Computed values

Calculations on ZnNi2AuN (P4/mmm) with DFT-LDA yield a density of states within about 0.2 eV of the Fermi level of 0.614 states/eV per atom. With optPBE-vdW, we obtain for Pt<sub>2</sub>CuAl (Fm-3m, cubic) a density of states within about 0.2 eV of the Fermi level of 0.466 states/eV per atom, a mean Fermi velocity of 6.405 10⁵ m/s and an energy relative to the P4/mmm structure of 36.61 meV/atom. Calculations on LuCu2In (Fm-3m) (on the lattice of LuAu2In) with TM yield a density of states within about 0.2 eV of the Fermi level of 0.396 states/eV per atom and a mean Fermi velocity of 6.958 10⁵ m/s. With HSE, we obtain for Y<sub>2</sub>In (P6<sub>3</sub>/mmc, hexagonal) (uniaxially strained by +1.2% along [1-100]) a density of states within about 0.2 eV of the Fermi level of 1.046 states/eV per atom, an energy relative to the unstrained cell of 0.556 meV/atom and a uniaxial stress, positive in tension of 0.542 GPa. Calculations on RuRh (I41/amd) with HSE yield a density of states within about 0.2 eV of the Fermi level of 0.927 states/eV per atom and a mean Fermi velocity of 5.972 10⁵ m/s. Calculations on AgTeF6 (Fm-3m) with DFT-LDA yield a density of states within about 0.2 eV of the Fermi level of 0.142 states/eV per atom. Calculations on MoRuSi (I4mm, tetragonal) with optB88-vdW yield a density of states within about 0.2 eV of the Fermi level of 0.622 states/eV per atom and a mean Fermi velocity of 3.663 10⁵ m/s. Calculations on NbAuIn<sub>2</sub> (P4/mmm, tetragonal) with GGA-PBEsol yield a density of states within about 0.2 eV of the Fermi level of 0.414 states/eV per atom, a mean Fermi velocity of 4.283 10⁵ m/s, a shear modulus (Hill average) of 52.91 GPa, a Young's modulus (Hill average) of 140.1 GPa, an elastic constant C11 of 184.2 GPa and an elastic constant C12 of 108.9 GPa. With DFT-LDA, we obtain for Hf<sub>5</sub>C (R-3m, rhombohedral) a density of states within about 0.2 eV of the Fermi level of 0.960 states/eV per atom. With HSE, we obtain for LaRhGe3 (I4mm) a density of states within about 0.2 eV of the Fermi level of 0.259 states/eV per atom. Calculations on Y<sub>2</sub>Pd<sub>2</sub>Ge (Immm, orthorhombic) (lattice fixed to that of La<sub>2</sub>Pd<sub>2</sub>Ge) with DFT-LDA yield a density of states within about 0.2 eV of the Fermi level of 0.628 states/eV per atom. With GGA-PBEsol, we obtain for TaWMoP3 (Cm) a density of states within about 0.2 eV of the Fermi level of 0.484 states/eV per atom, a shear modulus (Hill average) of 139.9 GPa, a Young's modulus (Hill average) of 350.3 GPa, a Drude plasma energy (mean over directions) of 4.811 eV, a resistivity times mean free path, ρλ (mean over directions) of 11.37 10⁻¹⁶ Ω m² and a Poisson's ratio (Hill average) of 0.252.